At the transition-state theory on r²SCAN+rVV10 (no better than guessing on published processes) level, the initial uptake of bis(ethylcyclopentadienyl)ruthenium with no inhibitor on bare Ru(10-10) versus methylated amorphous SiO2 (a model of SiOCH), with 2.8 Si-CH3 and 1.4 OH per nm² (precursor at 10 Pa) (remark: this method missed its lab check on sticking probabilities; first steps on ideal surfaces, not a film's selectivity; one patch of a glass that a learned potential made; the limits are for a further step that takes 1 s or no time; the slab may have a lower form; this approach missed its lab check on selectivity; uptake on Ru(10-10) may be too high; uptake on SiOCH may be too high) shows a lower bound on the base-10 logarithm of the uptake rate on Ru(10-10) relative to SiOCH at 150 °C of 18.8 and an upper bound for the uptake rate on Ru(10-10) relative to that on SiOCH, as log10, at 150 °C of 22.8.